| Formula | System | Theory | Remark | (+/-) defect level below the bottom of the conduction band [eV] |
|---|---|---|---|---|
| fluorine substituting for oxygen in amorphous InGaZnO₄ with a low density of 4.75 g/cm³ | first shell of the O site before the defect is introduced: Zn at 2.06 Å, In at 2.07 and 2.09 Å | HSE06 (relaxed in HSE06) | a learned potential made the glass; not checked against measurements; one site in one model | 0.10 |